Computed values

K₃ClI₂ [C2/m, monoclinic], neutral interstitial O (Oᵢ), +2.4% biaxial strain in the (112̄0) plane of the ordered structure, 24-atom supercell
functional: DFT-PBEsol
maximum host-atom displacement: 0.719 angstrom

Li₂CuO₂ [Immm, orthorhombic], neutral Li interstitial (Liᵢ), simulation box of 25 atoms
functional: DFT-PBE
maximum host-atom displacement: 0.260 angstrom

A-type Ce₂O₃, neutral interstitial Cu (Cuᵢ), simulation box of 30 atoms
functional: DFT-PBEsol
maximum host-atom displacement: 0.100 angstrom

zinc-blende ZnSe, neutral Se interstitial (Seᵢ), simulation box of 32 atoms
functional: DFT-PBE
maximum host-atom displacement: 1.212 angstrom

CdHgTe2 [P3m1], neutral H interstitial, 36-atom cell
functional: DFT-PBEsol
maximum host-atom displacement: 0.613 angstrom

monoclinic HfO2 [P21/c], neutral O interstitial, 24-atom cell
functional: DFT-PBEsol
maximum host-atom displacement: 0.694 angstrom

ordered In₀.₇₅Ga₀.₂₅P₀.₇₅Sb₀.₂₅ [Pm, monoclinic], neutral In interstitial (Inᵢ), simulation box of 32 atoms
functional: DFT-PBEsol
maximum host-atom displacement: 2.572 angstrom

In2GaAlN4 [I-4], neutral Ga interstitial, 32-atom cell
functional: DFT-PBE
maximum host-atom displacement: 0.659 angstrom

GeSi3 [Amm2], neutral Ge interstitial, under +0.75% of biaxial strain in the (11-20) plane, 32-atom cell
functional: DFT-PBEsol
maximum host-atom displacement: 0.173 angstrom

ordered KTa₀.₅Nb₀.₅O₃ [P4/mmm, tetragonal], neutral interstitial H (Hᵢ), simulation box of 30 atoms
functional: DFT-PBE
maximum host-atom displacement: 0.142 angstrom

ordered Cd₀.₅Zn₀.₅PS₃ [C2, monoclinic], neutral S interstitial (Sᵢ), simulation box of 30 atoms
functional: PBE+D3(BJ)
maximum host-atom displacement: 0.965 angstrom

PtCuAl₃ [P3m1, trigonal], neutral interstitial N (Nᵢ), simulation box of 30 atoms
functional: DFT-PBEsol
maximum host-atom displacement: 0.327 angstrom

anatase-type SnO2 [I41/amd], neutral Li interstitial, 30-atom cell
functional: DFT-PBE
maximum host-atom displacement: 0.145 angstrom

GeSi₂ [Imm2, orthorhombic], neutral interstitial Cu (Cuᵢ), simulation box of 30 atoms
functional: DFT-PBE
maximum host-atom displacement: 0.057 angstrom

rhombohedral Sb2Se3 [R-3m], neutral Se interstitial, 35-atom cell
functional: PBE+D3(BJ)
maximum host-atom displacement: 1.166 angstrom

ordered Ge₀.₇₅Si₀.₂₅ [P3m1, trigonal], neutral Ge interstitial (Geᵢ), simulation box of 32 atoms
functional: DFT-r2SCAN
remark: doubtful: the cell, or its vacuum, may be too small for this result
maximum host-atom displacement: 1.578 angstrom

Li₂CdSiGe₂ [R3m, rhombohedral], neutral missing Si atom (v_{Si}), simulation box of 24 atoms
functional: DFT-PBE
remark: doubtful
maximum host-atom displacement: 2.153 angstrom

H2MnO2 [C2/m], neutral H interstitial, 30-atom cell
functional: rev-vdW-DF2
maximum host-atom displacement: 0.771 angstrom

alpha-SnS [Pnma, orthorhombic], neutral interstitial Li (Liᵢ), simulation box of 32 atoms
functional: rVV10
maximum host-atom displacement: 0.506 angstrom

V2H [I41/amd], neutral C interstitial, 24-atom cell
functional: DFT-r2SCAN
maximum host-atom displacement: 1.839 angstrom

WIr₃O₈ [Immm, orthorhombic], neutral interstitial N (Nᵢ), simulation box of 24 atoms
functional: DFT-PBE
maximum host-atom displacement: 1.282 angstrom

WS₂ [P6₃/mmc, hexagonal], neutral interstitial Li (Liᵢ), simulation box of 24 atoms
functional: PBE+D3(BJ)
maximum host-atom displacement: 0.939 angstrom

wurtzite CdTe [P63mc], neutral H interstitial, 36-atom cell
functional: DFT-PBE
maximum host-atom displacement: 0.573 angstrom

ordered YTa₀.₅Nb₀.₅O₄ [C2, monoclinic], neutral O interstitial (Oᵢ), simulation box of 24 atoms
functional: DFT-PBEsol
maximum host-atom displacement: 0.851 angstrom

ZrTaC₂ [P4/mmm, tetragonal], neutral interstitial O (Oᵢ), -1.6% biaxial strain in the (001) plane, 32-atom supercell
functional: DFT-PBE
maximum host-atom displacement: 0.356 angstrom

ordered Mo₀.₅W₀.₅S₂ [P6̄m2, hexagonal], neutral Mo interstitial (Moᵢ), -1% biaxial strain in the (0001) plane, 24-atom supercell
functional: rev-vdW-DF2
maximum host-atom displacement: 0.958 angstrom

WReO₆ [P4/mmm, tetragonal], neutral interstitial H (Hᵢ), simulation box of 32 atoms
functional: DFT-PBEsol
maximum host-atom displacement: 0.147 angstrom

Ca₂Pt₃O₈ [R3̄m, rhombohedral], neutral interstitial Cu (Cuᵢ), simulation box of 26 atoms
functional: DFT-PBE
maximum host-atom displacement: 0.135 angstrom

sellaite (MgF₂), neutral F interstitial (Fᵢ), simulation box of 24 atoms
functional: DFT-PBEsol
maximum host-atom displacement: 0.906 angstrom

InGa₂N₃ [I4̄m2, tetragonal], neutral N interstitial (Nᵢ), +2% biaxial strain in the (001) plane of the ordered structure, 30-atom supercell
functional: DFT-PBEsol
maximum host-atom displacement: 0.644 angstrom

BaAgBi [P6₃/mmc, hexagonal], neutral interstitial H (Hᵢ), simulation box of 24 atoms
functional: DFT-r2SCAN
maximum host-atom displacement: 0.293 angstrom

Ga₄Al₂P₅N [C2, monoclinic], neutral Ga interstitial (Gaᵢ), simulation box of 36 atoms
functional: DFT-r2SCAN
maximum host-atom displacement: 0.244 angstrom